* Ni7GaAs2Te2 (space group I4/mmm): r²SCAN DOS at the Fermi level (SOC included) 0.33 per eV per atom
* Sc3AlO (space group Pm-3m): r²SCAN D(E_F) 0.64 per eV per atom
* Fr3NbF8 (space group I-42m): r²SCAN calculated smallest valence-to-conduction band separation at the same k-point 4.62 eV, calculated E_g^SOC 4.57 eV, calculated minimum direct band gap with spin-orbit coupling 4.57 eV
* K3TlU2Se6 (space group C2/m): r2SCAN+rVV10 calculated smallest valence-to-conduction band separation at the same k-point 0.56 eV, calculated E_g^SOC 0.48 eV
* Fr2RaI4 (space group C2/m): r2SCAN+rVV10 E_form -1.8 eV atom⁻¹
* Rb4US5 (space group I4/m): r2SCAN+rVV10 shifted to the HSE06 gap calculated onset energy in excess of the band gap E_g 0.31 eV, energy at which direct absorption first reaches 10 per micrometre 2.44 eV, absorption coefficient at 589 nm from direct transitions 0.00 per μm, ideal solar cell efficiency for a 0.5 μm thick absorber with direct absorption only 13.7 %
* ScRhIn4Ga (space group P4/mmm): r²SCAN reflectance at 450 nm 58 %, reflectance at 550 nm 56 %, reflectance at 633 nm 62 %, reflectance at 650 nm 63 %
* KBa2RhH8 (space group P-3m1): r²SCAN calculated E_gap 2.1 eV
* MnPtAu6 (space group C2/m): r²SCAN unsigned on-site spin magnetic moment (Mn, w/ SOC) 4.32 Bohr magnetons, net μ_spin (SOC) 4.46 μB per formula unit
* C4H12F3FeN2O4S (space group P-1): r2SCAN+rVV10 stiffness coefficient c11 77.9 GPa, stiffness coefficient c12 15.3 GPa, stiffness coefficient c13 20.2 GPa, stiffness coefficient c22 40.1 GPa, stiffness coefficient c23 17.3 GPa, stiffness coefficient c33 61.3 GPa
* Al2GeS4 (space group Cccm): HSE calculated smallest valence-to-conduction band separation at the same k-point 2.92 eV, calculated E_g^SOC 2.89 eV
* SrAlSi (space group P63/mmc): r²SCAN ρλ figure of merit along the worst transport axis 38.5 ×10⁻¹⁶ Ω m²